First-principles data

## TiW3 (space group Immm, orthorhombic), dilute solid solution of copper
r2SCAN results
E_sol(Cu): 1.00 eV
solution energy of Cu referenced to its chemical potential at saturation: 1.35 eV
Cu solute misfit volume ΔV: -2.6 Å³
ΔH_sol(saturation) − ΔH_sol(elemental reference): 0.35 eV

## Co5Fe3 (space group Cmmm, orthorhombic), dilute solid solution of copper
r2SCAN results
E_sol(Cu): 0.29 eV
solution energy of Cu referenced to its chemical potential at saturation: 0.29 eV
Cu solute misfit volume ΔV: -0.5 Å³
ΔH_sol(saturation) − ΔH_sol(elemental reference): 0.00 eV